Simulation summary

NiAs-type SnPt(10-10) surface in P6_3/mmc, no. 194 (d_slab = 3.6 Å) was studied in PBEsol, where its E_surf equals 1.1 J/m^2.
Within SevenNet-0 (machine-learned potential), the Vac_Ta (q = 0) defect in MoV4Ta in F-43m, no. 216 (relative to the pure elements, supercell of 24 atoms) is found to have a formation enthalpy of 4.2 eV.
Within WC, IrCS4(010) surface in P2_1/c, no. 14 (d_slab = 8.5 Å) (remark: doubtful: it includes the strain energy of another functional's geometry) is found to have an E_surf of 0.7 J/m^2.
GaScZnO4 in Imma, no. 74 was studied in PBE, where its bulk modulus B equals 154 GPa.
Within r2SCAN, a neutral Nb-on-W antisite in NbWSe4 in P-6m2 (24-atom cell) (remark: doubtful) is found to have an electronic DOS in a window of about ±0.4 eV centered on the Fermi energy of 0.501 states/eV per atom.
sodium hexafluoroarsenate(001) surface in Fm-3m, no. 225 (d_slab = 8.1 Å) was studied in LDA, where its IP equals 10.2 eV.
Within LDA, P substituting for N in NiN2O6 in Pa-3 (1 in 8) (remark: doubtful) is found to have a calculated largest eigenvalue gap in the neighborhood of the Fermi level of 1.149 eV.
ZrTe2 in P-3m1 was studied in PBE, where its electronic DOS in a window of about ±0.2 eV centered on the Fermi energy equals 0.328 states/eV per atom and its Fermi-surface average of v_F equals 5.355 10⁵ m/s.
Within r2SCAN, dhcp aluminum(0001) surface in P6_3/mmc, no. 194 (d_slab = 11.8 Å) (remark: doubtful) is found to have an electronic DOS in a window of about ±0.2 eV centered on the Fermi energy of 0.451 states/eV per atom.
Within r2SCAN, Ga3Ir(100) surface in P4_2/mnm, no. 136 (d_slab = 6.5 Å) is found to have an electronic DOS in a window of about ±0.2 eV centered on the Fermi energy of 0.414 states/eV per atom.
Within LDA, Ni2LaSiGe(110) surface in I4mm, no. 107 (d_slab = 4.1 Å) is found to have an electronic DOS in a window of about ±0.2 eV centered on the Fermi energy of 0.764 states/eV per atom.
AgLi2Cl3(010) surface in Immm, no. 71 (d_slab = 10.5 Å) was studied in HSE06, where its calculated E_gap equals 4.6 eV.
Within PBEsol, PdNiGeSi in Pmc21 (remark: doubtful: it includes the strain energy of another functional's geometry) is found to have an E_form of -0.5 eV/atom.
The N_O defect in niobium monoxide in Pm-3m, no. 221 (1 of 12 replaced) was studied in r2SCAN, where its substitutional energy equals 1.9 eV.
Cd3Sc(0001) surface in P6_3/mmc, no. 194 (d_slab = 4.9 Å) was studied in PBEsol (remark: doubtful: it includes the strain energy of another functional's geometry), where its E_surf equals 1.0 J/m^2.
Within WC, the C_N defect (site 1 of 5) in Al3Sc5N8 in P-6m2, no. 187 (12.5% C substitution) (remark: doubtful: the moment doesn't fit the electron count, so bands are partly filled on this k-mesh) is found to have a total magnetization of the cell of 0.891 Bohr magnetons and a maximum atom-resolved spin moment of 0.291 Bohr magnetons.